Computed values

- 2H-aluminum nitride, complex of a substitutional O impurity at the N site and a substitutional Zr impurity at the Al site, charge 0, spin 1, about Cs symmetry, nucleus: Al with 3 N at 1.88 to 1.93 Å and 1 O at 1.97 Å, 2.76 Å from the atom with the most spin: r²SCAN on HSE06 geometries (remark: the ground state is unsure; the isotropic part lacks core polarization) ²⁷Al isotropic hyperfine coupling constant 31.8 MHz, ²⁷Al dipolar hyperfine coupling b (A$_∥$ = a$_{iso}$ + 2b) 4.86 MHz
- α-alumina, complex of a substitutional Cl impurity at the O site and a substitutional Y impurity at the Al site, charge +2, spin 1/2, about C1 symmetry, nucleus: Al with 6 O at 1.84 to 1.96 Å, 1.93 Å from the atom with the most spin: HSE (remark: the isotropic part lacks core polarization) ²⁷Al isotropic hyperfine coupling constant -16.0 MHz, ²⁷Al dipolar hyperfine coupling b (A$_∥$ = a$_{iso}$ + 2b) 1.64 MHz